{"compound": "MoVN2", "space_group": "P3m1", "system": "P3m1 order with 19% unlike pairs", "method": "DFT (PBEsol)", "crystal density [g/cc]": 7.952, "avg. NN distance r_NN [Å]": 2.085, "unit-cell edge length a [Å]": 2.782, "unit-cell parameter c [Å]": 21.80}
{"compound": "BaAl2TiO6", "space_group": "P4/mmm", "method": "DFT (PBEsol)", "crystal density [g/cc]": 5.413, "avg. NN distance r_NN [Å]": 1.982, "unit-cell edge length a [Å]": 3.729, "unit-cell parameter c [Å]": 7.391, "mean Ti-site bond distance (CN = 12) [Å]": 2.494}